Computed values

Crystal & Symmetry & Method & Result \\
\hline
Cu9Pd2La3 & Immm, orthorhombic & DFT-r2SCAN & V/N 17.2 Å³ per atom \\
BeRbI3 & C2/m, monoclinic & r2SCAN with spin–orbit coupling & bandgap (r2SCAN, SOC included) 4.34 eV \\
GaZn16Zr2 & R3m, rhombohedral & DFT-r2SCAN & σ_abs/V for a small spherical nanoparticle in water at λ = 400–700 nm 8.3 μm²/μm³; σ_abs/V for a small spherical nanoparticle in water at λ = 700–1350 nm 4.1 μm²/μm³ \\
CuMgLa & C2/m, monoclinic & DFT-r2SCAN & reflectance at a wavelength of 450 nm 54 %; reflectance at a wavelength of 550 nm 61 %; reflectance at a wavelength of 633 nm 59 %; reflectance at a wavelength of 650 nm 59 % \\
Pd3GdAs2 & C2/m, monoclinic & DFT-r2SCAN & second-order elastic constant C44 51.2 GPa; second-order elastic constant C55 40.7 GPa; second-order elastic constant C66 37.9 GPa; second-order elastic constant C15 5.2 GPa; second-order elastic constant C25 6.5 GPa; second-order elastic constant C35 -6.7 GPa \\
GeTaS2 & P63/mmc & DFT-r2SCAN & imaginary part of the interband dielectric function at 3 eV 9.3; imaginary part of the interband dielectric function at 5 eV 12 \\
Pt5B2 & C2/c, monoclinic & DFT-r2SCAN & bare plasma frequency ω_pl 5.03 eV; root-mean-square Fermi velocity 5.92 ×10⁵ m/s; ρ_0 × λ 12.1 ×10⁻¹⁶ Ω m²; lowest free-carrier plasma energy 4.64 eV; ω_p,max 5.39 eV; ρλ product along the best axis 10.7 ×10⁻¹⁶ Ω m² \\
Ga2InSr5 & I4/mcm, tetragonal & DFT-r2SCAN & bulk modulus 26 GPa \\
V5Mo4Co & P4/mmm & DFT-r2SCAN & m(Co) 1.51 μB \\
Al4MgY & Immm, orthorhombic & DFT-r2SCAN & V/N 19.9 Å³ per atom \\
K2CuPu3O12 & P-1 & r2SCAN+U & Pu–O nearest-neighbor distance 1.76 angstrom; Cu–O nearest-neighbor distance 1.92 angstrom; K–O nearest-neighbor distance 2.80 angstrom \\
AgCuPu2O8 & P-1 & DFT-r2SCAN & electron density-of-states effective mass 7.9 m₀; effective conduction band density of states (300 K) 5.5e+20 per cm³; energy distance to the next-lowest conduction band with the same spin orientation 0.21 eV; hole effective mass m_h* 4.9 m₀; hole density-of-states effective mass 7.1 m₀; N_v at 300 K 4.7e+20 per cm³ \\